Calculated properties

formula & space group & method & result \\
\hline
AgIn2SbO6 & R3 & DFT (r2SCAN) & mean Bader charge (Ag) 0.65 e; mean Bader charge (In) 1.99 e; mean Bader charge (Sb) 2.99 e; mean Bader charge (O) -1.27 e \\
ZrPd9In2 & P4/mmm & DFT (r2SCAN) & quadrupole coupling size (In) 12.4 MHz; highest NQR line (In) 2.07 MHz \\